{"compound": "Ruddlesden-Popper dibarium stannate", "system": "Na dopant on a Sn site (Na_Sn), 1 in 5", "method": "r2SCAN", "unit cell dimension a [angstrom]": 4.193, "unit-cell parameter c [angstrom]": 13.32, "average nearest-neighbor distance at the 6-coordinate dopant site [angstrom]": 2.248, "volumetric strain based on volume per atom [%]": 1.692}
{"compound": "Sc2Pt10SbAs", "space_group": "I4/mmm", "method": "HSEsol", "computed electronic band gap [eV]": 0.00}
{"compound": "MgIr2Sn2", "space_group": "P-3m1", "system": "(10-10) surface, 11.6 Å film", "method": "PBEsol", "electronic DOS in a window of about ±0.2 eV centered on the Fermi energy [states/eV per atom]": 0.483}
{"compound": "(010) Zr3Pt3ZnAl2 surface", "space_group": "Amm2", "system": "6.1 Å film", "method": "r2SCAN", "workfunction [eV]": 3.76}
{"compound": "(11-20) Ru5Ni3 surface", "space_group": "P3m1", "system": "6.6 Å film", "method": "PBEsol", "mean nearest-neighbour distance [angstrom]": 2.444, "height difference between the highest and lowest nuclei in the film [angstrom]": 5.250, "smallest interatomic separation [angstrom]": 2.340}
{"compound": "MoSeTe", "space_group": "Pnnm", "system": "freestanding sheet, 2 layers", "method": "r²SCAN+D3(BJ)", "computed electronic band gap [eV]": 1.20}
{"compound": "La9Co2Sn3", "space_group": "P-3m1", "system": "neutral La vacancy (13-fold site), 28-atom cell, from the pure elements", "method": "r2SCAN", "defect formation enthalpy ΔHf [eV]": 1.30}
{"compound": "Ru2Ni", "space_group": "Cmcm", "method": "PET-OMat-S (machine-learned potential)", "softest optical mode frequency at q = 0 (negative if unstable) [1/cm]": 145.6}
{"compound": "PbCdS2", "space_group": "P1", "system": "neutral S monovacancy (V_S) (site 6 of 6), 24-atom cell, from the pure elements", "method": "PET-OMat-S (machine-learned potential)", "defect formation enthalpy ΔHf [eV]": 1.79}
{"compound": "(001) Au8Cu surface", "space_group": "I4/mmm", "system": "7.9 Å film", "method": "BEEF-vdW", "workfunction [eV]": 5.14}
{"compound": "Ba2SnPbRh2Ge4", "space_group": "Amm2", "method": "WC", "formation energy from the elements [eV atom⁻¹]": -0.58}
{"compound": "(100) In2Ga2AlAs5 surface", "space_group": "I-4m2", "system": "6.2 Å film", "method": "LDA", "ionisation energy [eV]": 5.10}
{"compound": "HfTiSnS6", "space_group": "R3", "method": "MS1", "reciprocal of the direction-averaged inverse hole effective mass [m_e]": 0.791}
{"compound": "(101) Ti4TaCo5 surface", "space_group": "P4/mmm", "system": "11.4 Å film", "method": "PBEsol", "workfunction [eV]": 4.00}
{"compound": "(010) Co2Pt2Cu surface", "space_group": "Imm2", "system": "7.2 Å film", "method": "HSE06", "magnetic moment [μB/atom]": 0.97}
{"compound": "PtPd12Sn3", "space_group": "P4/mmm", "method": "r2SCAN", "unit cell dimension a [angstrom]": 4.000, "unit-cell parameter c [angstrom]": 15.75}
{"compound": "(11-20) Ga4BAs3Sb2 surface", "space_group": "R3m", "system": "8.0 Å film", "method": "HISS", "remark": "doubtful: it includes the strain energy of another functional's geometry", "surface formation energy [J/m²]": 0.67}
{"compound": "trilithium arsenide (Li3As)", "space_group": "P63/mmc", "method": "HSE06", "computed electronic band gap [eV]": 1.20}
{"compound": "(100) Hg2ZnTe3 surface", "space_group": "I-4m2", "system": "4.5 Å film", "method": "r2SCAN", "ionisation energy [eV]": 5.23}
{"compound": "Ti4Al3", "space_group": "P63/m", "method": "EAM (force field)", "elastic stiffness constant C44 [GPa]": 18.53, "Poisson's ratio (Voigt–Reuss–Hill average)": 0.355, "longitudinal sound speed in the polycrystalline material [km/s]": 5.484, "shear sound speed (polycrystalline) [km/s]": 2.601, "θD from elastic constants [K]": 335.1}
{"compound": "Ti2Mo8Ge3Si3", "space_group": "P1", "system": "neutral Ti monovacancy (V_Ti), 32-atom cell", "method": "r²SCAN+SOC", "electronic DOS in a window of about ±0.4 eV centered on the Fermi energy [states/eV per atom]": 0.545}
{"compound": "Mg14MnBi", "space_group": "P-6m2", "system": "neutral Mg monovacancy (V_Mg) (next to 2 Bi and 10 Mg), 32-atom cell", "method": "PBEsol+DMFT", "highest long-lived on-site d-electron moment in the paramagnetic (PM) phase [Bohr magnetons]": 3.413, "maximum short-time (τ = 0) d-shell moment [Bohr magnetons]": 3.522}
{"compound": "Mg4Co3IrSn4", "space_group": "I-42m", "method": "PBEsol", "V/N [Å³/atom]": 18.2}
{"compound": "GeS2", "space_group": "Pc", "system": "Si substituting for Ge (site 5 of 6), 1 in 12", "method": "PBEsol", "substitutional energy [eV]": -0.97}